At the r2SCAN+rVV10 level, a free-standing (-101) film of 8 cation layers cut from monoclinic (P21/c) Hf0.5Zr0.5O2 (Hf and Zr in alternate planes, with 4 H2O taken up on each face per 35 Å² cell) (remark: not checked against measurements) shows a mean bond length in cation layer 1 (counted from the surface, mean of both faces) of 2.134 Å, a mean bond length in cation layer 2 (counted from the surface, mean of both faces) of 2.131 Å, a mean bond length in cation layer 3 (counted from the surface, mean of both faces) of 2.132 Å and a mean bond length in cation layer 4 (counted from the surface, mean of both faces) of 2.133 Å.
At the r2SCAN+rVV10 level, a free-standing (011) film of 8 cation layers cut from polar orthorhombic (Pca21) HfO2 (polar axis c, with 3 × (O replaced by 2 F) on each face per 37 Å² cell) (remark: not checked against measurements) shows a mean bond length in cation layer 1 (counted from the polarization's positive face) of 2.040 Å, a mean bond length in cation layer 2 (counted from the polarization's positive face) of 2.139 Å, a mean bond length in cation layer 3 (counted from the polarization's positive face) of 2.115 Å, a mean bond length in cation layer 4 (counted from the polarization's positive face) of 2.119 Å, a mean bond length in cation layer 5 (counted from the polarization's positive face) of 2.115 Å and a mean bond length in cation layer 6 (counted from the polarization's positive face) of 2.119 Å.
According to r2SCAN+rVV10, an unsupported (0001) slab of corundum-type α-Al2O3 (space group R-3c) containing 6 cation layers (indexed on a 4.8 × 4.8 × 13.0 Å cell, bare) (remark: not checked against measurements) has a mean bond length in cation layer 1 (counted from the surface, mean of both faces) of 1.798 Å, a mean bond length in cation layer 2 (counted from the surface, mean of both faces) of 1.900 Å and a mean bond length in cation layer 3 (counted from the surface, mean of both faces) of 1.902 Å.
At the r2SCAN+rVV10 level, a free-standing (001) film of 6 cation layers cut from polar orthorhombic (Pca21) ZrO2 (polar axis c, with 1 NH3 taken up on each face per 27 Å² cell, faces named by its polarization as cut) (remark: not checked against measurements; the film left that phase as it relaxed, and what it became depends on the search) shows a mean bond length in cation layer 1 (counted from the polarization's positive face) of 2.107 Å, a mean bond length in cation layer 2 (counted from the polarization's positive face) of 2.126 Å, a mean bond length in cation layer 3 (counted from the polarization's positive face) of 2.129 Å, a mean bond length in cation layer 4 (counted from the polarization's positive face) of 2.129 Å, a mean bond length in cation layer 5 (counted from the polarization's positive face) of 2.126 Å and a mean bond length in cation layer 6 (counted from the polarization's positive face) of 2.107 Å.
According to r2SCAN+rVV10, a free-standing (001) film of 6 cation layers cut from β (C2/m) Ga2O3 (indexed on a 12.2 × 3.0 × 5.8 Å cell, at -2% biaxial strain, bare) (remark: not checked against measurements) has a mean bond length in cation layer 1 (counted from the surface, mean of both faces) of 1.878 Å, a mean bond length in cation layer 2 (counted from the surface, mean of both faces) of 1.902 Å and a mean bond length in cation layer 3 (counted from the surface, mean of both faces) of 1.928 Å.
According to r2SCAN+rVV10, c-CeO2(111) (fluorite, Fm-3m, free-standing slab, 5 cation layers) (with 7 H2O taken up on each face per 51 Å² cell) (remark: not checked against measurements) has a mean bond length in cation layer 1 (counted from the surface, mean of both faces) of 2.330 Å, a mean bond length in cation layer 2 (counted from the surface, mean of both faces) of 2.349 Å and a mean bond length in cation layer 3 (counted from the surface, mean of both faces) of 2.350 Å.
At the r2SCAN+rVV10 level, a free-standing slab model of the anatase (I41/amd) TiO2 (112) surface containing 6 cation layers (in-plane lattice relaxed, with areas as cut, bare) (remark: not checked against measurements) shows a mean bond length in cation layer 1 (counted from the surface, mean of both faces) of 1.856 Å, a mean bond length in cation layer 2 (counted from the surface, mean of both faces) of 1.941 Å and a mean bond length in cation layer 3 (counted from the surface, mean of both faces) of 1.946 Å.